* In dangling bond (back-bonded to two P and one O) near the Al$_{2}$O$_{3}$/In-terminated InP(001) interface, 0.4 Å into the InP from interface 2, the lower cation-terminated (001) face of InP against Al2O3, total charge 0, reaction: In-H + H2O → In-OH + H2: r2SCAN+rVV10 (remark: one path at one site in one model; an end point may not be fully relaxed; the path dips below its start; not checked against measurements) energy of the initial state with respect to a lone neutral passivated site and a free H$_{2}$O molecule -0.78 eV
* gallium monophosphide (GaP), Ga-site Au, charge +1, spin 3/2, about Td symmetry, nucleus: P with 4 Ga at 2.36 to 2.37 Å, 5.95 Å from the atom with the most spin, mean of 12 alike: PBEsol on HSE06 geometries (remark: the ground state is unsure; a mean over unlike nuclei or directions; not a gapped ground state in this method; the isotropic part lacks core polarization; in a test radical the isotropic part was over 25% off the all-electron value) ³¹P Fermi contact hyperfine constant 10.5 MHz, b(³¹P) (A∥ = a + 2b) 4.87 MHz
* Al$_{2}$O$_{3}$ film on a cation-terminated (001) In$_{0.5}$Ga$_{0.5}$As substrate, O atom (bonded to 2 Al at 1.71 to 2.11 Å and 1 Ga at 1.85 Å; 1.5 Å from the defect's centre; 0.9 Å into the amorphous Al2O3 from the interface) at an O vacancy (charge +2; at the interface) in a stack: PBEsol ΔSCF on HSE06 geometries (remark: atoms' shifts narrowly missed their lab check; one small model of the interface; the alloy is an ordered stand-in) O 1s chemical shift relative to the same atom in the absence of the defect 0.57 eV, initial-state component of the O 1s CLS vs. the same atom in the defect-free cell 1.24 eV, ΔE$_{B}$^final(O 1s), screening term only, vs. the same atom without the defect -0.67 eV
* Co adatom on Zn(0001): transition-state theory on r2SCAN+rVV10 (remark: this method missed its lab check on barriers; the adatom is metastable, as it's lower once it enters or rearranges the surface; functionals disagree on its spin; the prefactor is assumed, and may be tenfold off) rate per path of the adatom exchange mechanism with a surface-layer atom at 25 °C 61000 s⁻¹, rate per path of the adatom exchange mechanism with a surface-layer atom at 100 °C 2.2e+06 s⁻¹, rate per path of the adatom exchange mechanism with a surface-layer atom at 250 °C 1.3e+08 s⁻¹, rate per path of the adatom exchange mechanism with a surface-layer atom at 400 °C 1.2e+09 s⁻¹
* bare wurtzite ZnO(10-10), surface O atom (bonded to H and 3 Zn; level with the adsorbate-free surface's top heavy atom) beside reacted HCl (split into Cl (on Zn) and H (on O)), coverage 0.75 per nm²: PBEsol ΔSCF on r2SCAN+rVV10 geometries (remark: its lab check passed, but had no case like this; other products may be lower) O 1s binding energy (referenced to the vacuum level of the adsorbate-free surface, calibrated to one measured line) 537.56 eV, O 1s core-level shift with respect to the substrate line 1.94 eV
* surface-chlorinated monoclinic HfO$_{2}$($\bar{1}$11) (Cl coverage: 9.2 atoms/nm²), reaction Hf(CF3COO)4* → Hf vacancy + Hf(CF3COO)4(g) at a top Hf atom (originally bonded to 4 O and 3 Cl), 1.31 nm² surface cell: rev-vdW-DF2//r2SCAN+rVV10 (remark: not checked against measurements; includes the strain of a crowded layer; may include a rearrangement of the surface) energy change on desorption of the etch product 2.66 eV
* Ru(0001) with no preadsorbed species, band of the symmetric W-F stretch of F bonded to Ru and W (one mode per cell) at the reacting site before the step WF4* → WF3* + F* (earlier: WF6 dissociates at its bond to F, then the fragment gives F to the face), cell area 1.0 nm²: GGA-PBEsol (remark: such values missed their lab check in r2SCAN+rVV10) band position (harmonic approximation) 541 cm^-1
* H/Si(110) (H-capped everywhere but the reacting site), gain peak (mostly the Si-H stretch of SiH2 bonded to Ge and Si) in the infrared difference spectrum (after less before, reacting groups only, field normal to the surface, 20 cm-1 line width) of the step Si2H6(g) → Si2H5* + H* (at two bonded surface atoms (bare Si and bare Ge)), cell area 1.3 nm²: r2SCAN+rVV10 (remark: not checked against measurements; the product may have lower forms) per-cell gain in infrared absorption intensity, given as that of one equally tall line 11 km/mol
* amorphous mixed oxide of indium, gallium and zinc in the atomic proportions 1:3:6, O atom (bonded to 2 Ga and 1 Zn at 1.82 to 1.97 Å), no defects, quench #6: r²SCAN (remark: such values missed their lab check; a learned potential made the glass) C_Q(¹⁷O) 4.26 MHz, EFG asymmetry parameter η 0.72
* amorphous In2O3, In atom (bonded to 5 O; 3.16 Å from the defect) at interstitial H (charge +1; as a hydroxyl; nearest metals In at 2.6 Å, In at 2.7 Å, In at 2.7 Å, In at 2.9 Å and In at 2.9 Å): HSE06 on r2SCAN geometries (remark: such values missed their lab check, which had only other elements; a learned potential made the glass) ¹¹⁵In quadrupole coupling C_Q (eQV_zz/h) 287 MHz
* reaction SiH* → H* + Si* on Si-terminated Mo3Si(110) precovered with 14.8 Si per nm², surface cell area 1.35 nm²: harmonic transition-state theory on rev-vdW-DF2 (remark: this method missed its lab check on clean surfaces' barriers; the surface itself rearranges; the layer has a lower arrangement that the search missed) log₁₀(k_−1/s⁻¹), reverse step, per site with θ = 1 for each reacting adsorbate, T = 300 °C 6.9
* gaseous Sb(NEtMe)2(OH), name: bis(ethylmethylamido)(hydroxo)antimony: G0W0@ωB97X-D3(BJ)//ωB97X-D3(BJ) (remark: not checked against measurements) ionisation energy of occupied level 20, counted from the highest, degenerate levels grouped 27.4 eV, ionisation energy of occupied level 21, counted from the highest, degenerate levels grouped 29.9 eV
* aqueous cleavage of the Ga-O bond of Ga(OH)2(H2O)-OZn(OH)(H2O)2 (a cluster model of an oxide of In, Ga, Zn or Sn, such as IGZO or ITO) by acid hydrolysis with H3O⁺, explicit solvation by 3 extra waters, 1 molar etchant, hydrolytic mechanism: LC-ωPBE-D3(BJ)/SMD//B3LYP-D4 (remark: this method missed its lab check; the metal has fewer neighbors than in many solids, so may react far more easily than its film; the metal may hold too few waters; ωB97M-V's barriers on metals are below measured ones; forms with a further bridge, which can be much lower, were left out) Gibbs free energy barrier at 25 °C (largest rise from the reactants or any preceding minimum) 71.8 kJ mol⁻¹, log10 of the per-bond transition state theory rate in s⁻¹ at 25 °C in 1 M etchant 0.2
* co-substituted antipolar Pbca-Hf$_{0.5}$Zr$_{0.5}$O$_{2}$ with La at a cation fraction of 3.12% and F at an anion fraction of 1.56%, zero stress, one Zr$_{16}$Hf$_{15}$LaO$_{63}$F special quasirandom structure (SQS): DFT-LDA (remark: not checked against measurements) ΔE vs. Pca2_1 -14.9 meV per formula unit
* amorphous In-Zn-O with In:Zn = 1:2, Zn atom (bonded to 4 O; 2.89 Å from the defect) at an O vacancy (charge 0; the missing O was bonded to 2 In and 2 Zn; nearest metals Zn at 1.5 Å, Zn at 1.6 Å, In at 2.3 Å, In at 2.6 Å and Zn at 2.9 Å): HSE06 on r2SCAN geometries (remark: such values missed their lab check; a learned potential made the glass) QCC C_Q for Zn-67 -30.8 MHz
* alpha-Ga2O3 (R-3c), Fe on Ga's site, charge +2, 3 unpaired electrons, no free-carrier scattering, 1e20 defects/cm³: PBEsol (partly with r2SCAN force constants) + T-matrix and Boltzmann transport (remark: the same calculation in r2SCAN missed its lab check on dopants that give free carriers; the defect's scattering is probably a little low; leaves out scattering by the defect's spin or reorientation) 300 K lattice thermal conductivity k$_{⊥c}$ 13.6 W/m-K, lattice thermal conductivity along the c axis at room temperature 14.2 W/m-K
* aqueous conversion of [Pd(SO4)2(H2O)2]²⁻ (square planar, singlet, ligand bound by 2 sulfuryl O) to [Pd(SO4)2(H2O)]²⁻ (square planar, singlet, ligand bound by 3 sulfuryl O), balanced by liquid water; ligand, in any protonation state: sulfate: PBE0-D3(BJ)/SMD//B3LYP-D4 with no outer waters (remark: not checked against measurements) ΔG° at 25 °C -3.3 kJ mol⁻¹
* amorphous In-Ga-Zn oxide (In:Ga:Zn = 4:1:1), O atom (of a hydroxyl; neighbours Ga at 1.92 Å (which has 5 O), In at 2.08 Å (5 O); H at 0.980 Å; 0.98 Å from the defect) at interstitial H (charge +1; as a hydroxyl; nearest metals Zn at 2.3 Å, Ga at 2.5 Å, In at 2.6 Å, In at 3.4 Å and In at 3.4 Å): r²SCAN (remark: such values missed their lab check; a learned potential made the glass; includes a lasting rearrangement of the glass; the sign means little, as η is near 1) C_Q(¹⁷O) -5.98 MHz, EFG asymmetry parameter η 0.85
* a single In adatom on Ge(100)-(2×1), with one H on each dimer atom: transition-state theory on rev-vdW-DF2 with r2SCAN+rVV10's prefactor (remark: the same calculation in r2SCAN+rVV10 missed its lab check on barriers) hopping rate per path in the easiest direction at 25 °C 2e+08 s⁻¹, hopping rate per path in the easiest direction at 100 °C 1e+09 s⁻¹, hopping rate per path in the easiest direction at 250 °C 6.8e+09 s⁻¹, hopping rate per path in the easiest direction at 400 °C 1.9e+10 s⁻¹
* dititanium nitride (Ti$_{2}$N) (P4$_{2}$/mnm), vacancy-mediated migration of Ir, Ti sublattice, paired with V_Ti, rich limits at the elemental references or the onset of spontaneous vacancy formation, other compounds not considered: PBEsol on r2SCAN geometries (remark: the same calculation in r2SCAN missed its lab check; diffusion in real samples may be far faster) activation energy of diffusion with equilibrium vacancies, Ti-rich 5.92 eV, activation energy of diffusion with equilibrium vacancies, N-rich 3.71 eV
* gas-phase ligand-exchange TS for HfI$_{4}$ + BCl$_{3}$ → HfClI$_{3}$ + BCl$_{2}$I, step 2 of 2 on the singlet surface: ωB97X-D3(BJ) magnitude of ν$_{imag}$ 152 cm^-1, net Hirshfeld charge on the first reactant moiety 0.12 e
* CuAu-ordered AlAs$_{2}$Ga, Al-site Sr, atomically ordered alloy: HSE (remark: not checked against measurements) zero-phonon transition energy for electron capture by the q = 0 defect 1.25 eV, lattice relaxation energy for electron capture by the 0 charge state 0.26 eV, average phonon energy for electron capture in charge state 0 20 meV, classical CC-diagram barrier to nonradiative electron trapping by a defect of charge 0 0.91 eV, luminescence band maximum for radiative capture of an electron by the defect with charge 0 0.98 eV, photoluminescence linewidth at room temperature for recombination of a conduction-band electron with the defect in charge state 0 0.28 eV
* polar orthorhombic Hf$_{0.5}$Zr$_{0.5}$O$_{2}$ (space group Pca2_1) with 3.12% of the cations replaced by Si and 3.12% by Ce, stress-free, one Hf$_{15}$Zr$_{15}$SiCeO$_{64}$ SQS, monodomain, 1 = long axis, 3 = polarization direction with fluorite as the nonpolar reference: GGA-PBEsol (remark: not checked against measurements) elastic stiffness constant C$_{44}$ 82 GPa, elastic stiffness constant C$_{55}$ 83 GPa, elastic stiffness constant C$_{66}$ 118 GPa
* nickel monoaluminide (NiAl) (Pm$\bar{3}$m), sheared along [100] on (001), cell otherwise free to relax: GGA-PBEsol (remark: not checked against measurements; in r2SCAN an instability sets in before the peak) engineering shear strain at peak shear stress 22.6 %